DFT results

Nb2VIn (P4/mmm, tetragonal) / r²SCAN / R(450 nm) 59 % / R(550 nm) 56 % / R(633 nm) 57 % / R(650 nm) 57 %
La2Ni4AuAs3 (P-4m2, tetragonal) / r²SCAN / R(450 nm) 43 % / R(550 nm) 46 % / R(633 nm) 47 % / R(650 nm) 47 %